DFT results

According to B3LYP, BiTl2P2S7 (C2/c) (after r2SCAN+rVV10 structural relaxation) (remark: it relaxed far from the starting structure) has a calculated bandgap of 3.19 eV. According to r²SCAN0, Ag2NbS8P2 (Pnma) (at the r2SCAN geometry) has a calculated bandgap of 3.54 eV.